Crystal & Symmetry & Method & Remark & Energy relative to the C222 ordering with 100% unlike pairs [meV/atom] \\
\hline
Cs2Cu2ZrTe4 & P1 & SG4 & doubtful: it includes the strain energy of another functional's geometry & 117.4 \\
Rb2Li2ZrS4 & P1 & optB88-vdW & doubtful: it includes the strain energy of another functional's geometry & 107.4 \\